## CuTaTe2 [P2_1/m]
r2SCAN results
real dielectric function ε_1(633 nm): 12
ε_2 at 633 nm: 8.4

## HfBi4 [P4/mcc]
r²SCAN+rVV10 results
free-carrier plasma energy without interband screening: 3.96 eV
minimum principal-axis bare plasma energy ħω_p,min: 3.47 eV
lowest-energy plasmon: 15.62 eV
plasmonic figure of merit −ε′/ε″ at 633 nm: 0.17
solar absorptance at zero transmittance: 38 %
daylight transmission at 10 nm thickness: 20 %

## Mg3Ir4Al7 [C2/m]
r2SCAN results
E_f: -0.66 eV/atom

## Zr2Fe2Zn [Immm]
r2SCAN results
V_zz(Zr): -1.48 ×10²¹ V/m²
asymmetry parameter of the electric field gradient at Zr: 0.79
magnitude of C_Q(Zr): 6.30 MHz
highest NQR transition frequency for Zr: 1.72 MHz
V_zz(Fe): -4.62 ×10²¹ V/m²
asymmetry parameter of the electric field gradient at Fe: 0.44

## YPt2In [Amm2]
r2SCAN results
real dielectric function ε_1(633 nm): -6.0
ε_2 at 633 nm: 19

## Ca2Pd3Sn [R-3m]
r2SCAN results
interband contribution to ε_2 at 0.5 eV: 48
interband contribution to ε_2 at 0.75 eV: 53
interband contribution to ε_2 at 1 eV: 59
interband contribution to ε_2 at 1.25 eV: 31
interband contribution to ε_2 at 1.5 eV: 20
interband contribution to ε_2 at 2 eV: 12

## Cu7Au3Ga4 [C2/m]
r2SCAN results
N(E_F) including spin-orbit coupling: 0.28 per eV per atom

## RbPbAs [P3m1]
r2SCAN results
electronic band gap at the r2SCAN level without SOC: 0.58 eV

## SrCu3O4 [Pm-3n]
r2SCAN results
average spin moment per Cu atom including induced moments: 0.72 μB

## CeCdAsO [P4/nmm]
r2SCAN results
electron DOS mass m_de: 1.4 m0
effective density of states in the conduction band at 300 K: 4.3e+19 cm⁻³
ΔE to next CB (same spin): 0.02 eV
hole effective mass m_p*: 16 m0
density-of-states mass m_d* for holes: 16 m0
VB effective density of states at 300 K: 1.6e+21 cm⁻³

## Sr2CuOsO6 [I4/m]
r²SCAN+U results
Drude plasma energy ħΩ_p: 1.60 eV
RMS Fermi velocity: 1.72 ×10⁵ m/s
figure of merit ρ_0λ: 35.9 ×10⁻¹⁶ Ω m²
lowest Drude plasma frequency: 1.42 eV
largest intraband plasma frequency: 1.68 eV
product of resistivity and electron mean free path along the most favourable axis: 35.4 ×10⁻¹⁶ Ω m²

## MgZr2Ir9 [P4/mmm]
r2SCAN results
remark: metallic, and in good metals electrons carry most of the heat
Pugh's ratio B/G: 2.03
speed of sound (longitudinal): 5.09 km s⁻¹
shear wave velocity: 2.78 km s⁻¹
average elastic wave velocity v_m: 3.10 km s⁻¹
Debye characteristic temperature: 372 K
κ_L,min: 0.97 W/m-K

## LiBeSb [P6_3mc]
r²SCAN shifted to the HSE06 gap results
theoretical absorption onset relative to the band gap: 0.56 eV
direct optical absorption onset E_onset at 10 μm⁻¹: 2.84 eV
589 nm absorption coefficient due to k-conserving transitions: 3.4 per μm
ideal solar cell efficiency η (thickness L = 0.5 μm, direct absorption): 16.5 %

## Zr8Sn4CN3 [P-3m1]
r2SCAN results
electronic DOS at the Fermi energy: 0.38 per eV per atom

## Fr3Ca2I2Cl5 [I4/mmm]
r²SCAN shifted to the HSE06 gap + spin-orbit coupling results
long-wavelength refractive index: 1.76
electronic part of the relative permittivity (ε_el): 3.08
index of refraction at 589 nm: 1.79
birefringence in the long-wavelength limit: 0.015
birefringence at 589 nm: 0.017
reciprocal dispersive power: 34

## Ti2RhPtAl2 [P-6m2]
r2SCAN results
theoretical E_g: 0.00 eV

## InRhSbO6 [P-31c]
r2SCAN results
V_zz(In): -0.91 ×10²¹ V/m²
asymmetry parameter of the electric field gradient at In: 0.00
magnitude of C_Q(In): 16.9 MHz
highest NQR transition frequency for In: 2.82 MHz
V_zz(Rh): 9.64 ×10²¹ V/m²
asymmetry parameter of the electric field gradient at Rh: 0.00

## Sc2Rh [I4/mcm]
r2SCAN results
Bader partial charge averaged over Sc sites: 1.24 e
Bader partial charge averaged over Rh sites: -2.49 e

## FeIn2Cl8 [C2/m]
r²SCAN+U+rVV10 results
E_f: -1.22 eV/atom

## Ti3Zn5 [Cmmm]
r2SCAN results
E_f: -0.20 eV/atom

## Fe3Ir2 [C2/m]
r2SCAN results
magnetic moment per atom: 0.00 μB per atom

## Cr(BF4)2 [C2/c]
HSE06 results
theoretical minimum vertical gap between the valence and conduction bands: 4.30 eV

## Cs3Tm3NpS8 [R-3m]
r²SCAN+rVV10 results
effective mass of holes in the a–b plane: 6.1 m0
hole mass parallel to the c-axis: 40 m0

## CoNi [R-3m]
r2SCAN results
E_f: 0.02 eV/atom